DFT results

Task: estimate the r2SCAN result for a (001)-oriented surface of In2RhBa (Cmcm) (film thickness 16.0 Å).
Answer: vacuum work function 3.67 eV

Task: estimate the PBEsol result for a (001)-oriented surface of titanium arsenide (P213) (film thickness 5.0 Å).
Answer: vacuum work function 4.55 eV

Q: What does HSE06 give for a (10-10)-oriented surface of Au3Sc4Ge (R-3m) (film thickness 6.8 Å)?
A: The vacuum work function is 3.42 eV.

Task: estimate the LDA result for a (101)-oriented surface of Sn2Pd4Ca (I4/mcm) (film thickness 11.6 Å).
Answer: vacuum work function 4.20 eV